Computed values

Compound; Space group; Case; Functional; Remark; Result
BaClNO₃; Pnma; Cl_O center, on the 8d position, fractional coordinates 0.07, 0.55, 0.35; r2SCAN with HSE06 band edges; further charges may be stable; "trap level Et − Ev (1+/0) 1.81 eV; donor ionization energy (1+/0) 3.09 eV; acceptor ionization energy (0/1−) 2.60 eV; trap depth Ec − Et (0/1−) 2.30 eV"
AlInN₂; I4̄2d; Sn_In center; DFT-HSE06; -; "trap level Et − Ev (1+/0) 2.51 eV; donor ionization energy (1+/0) 0.03 eV"
Cu2Al2TeS3; C2; -; r2SCAN with HSE06 band edges; -; "p-type pinning energy E_pin(p) − E_VBM 0.21 eV; n-type doping limit (E_CBM − EF) 1.04 eV"
Te₄V₃; C2/m; Sn in dilute solid solution; DFT-r2SCAN; it replaces V; "solution energy at the solubility limit 0.72 eV; volume difference relative to the pure host 17.3 Å³ per solute atom"